{"formula": "InSiS", "sg": "#166", "xc": "r2SCAN+rVV10", "atomic volume [Å³ per atom]": 23.3}
{"formula": "NaCuCoSe2 (sodium copper cobalt selenide)", "sg": "#156", "xc": "r²SCAN", "m_net per magnetic atom (spins free to rotate) [Bohr magnetons]": 0.00}